First-principles data

* orthorhombic Ga2NbHf (space group Amm2): r²SCAN atomic volume 17.4 Å³ per atom